* In₆ZnY (P4/mmm, No. 123), neutral antisite Zn on the Y sublattice, pure-element reservoirs, 32-atom supercell: OFR2 (remark: doubtful: it includes the strain energy of another functional's geometry) E_f 2.45 eV